Simulation summary

MACE-MPA-0 (machine-learned potential) run on Ge4STe3 (space group R3m) finished: elastic modulus C44 = 20.39 GPa, Poisson's ratio (Hill) = 0.294, vL (polycrystal) = 3.119 km s⁻¹, transverse acoustic velocity vT in polycrystalline form = 1.684 km s⁻¹, Debye temperature (elastic) = 187.3 K
PET-OMat-S (machine-learned potential) run on Sr4TaNbO9 (space group P3c1) finished: elastic modulus C44 = 36.05 GPa, Poisson's ratio (Hill) = 0.312, vL (polycrystal) = 5.252 km s⁻¹, transverse acoustic velocity vT in polycrystalline form = 2.744 km s⁻¹, Debye temperature (elastic) = 364.7 K